First-principles data

* Fe2O3 [Imma]: r2SCAN+U ΔEf -1.67 eV per atom; vs observed: Fe2O3 (R-3c): formation enthalpy -824.2 kJ/mol